First-principles data

Formula, Symmetry, Method, Energy difference ΔE with respect to the P2/c ordered configuration [meV atom⁻¹]
InNbO4, Cc, DFT (PBEsol), 58.74